DFT results

Na2WO4 (Fd-3m) was studied in r2SCAN+U, where its energy of formation equals -2.3 eV/atom. In the lab, it shows a formation enthalpy of -1543.9 kJ/mol.
Rb₂As₂P (Fmmm, No. 69) was studied in HSE06, where its computed least direct gap equals 1.02 eV and its computed band gap with spin-orbit coupling equals 1.02 eV.
Within r²SCAN, Y₄GaO₁₀As (Cc, No. 9) is found to have a bulk modulus of 78 GPa.
Within r²SCAN, Bi₄Y (R3̄m, No. 166) is found to have a net moment of 0.0 μB/atom.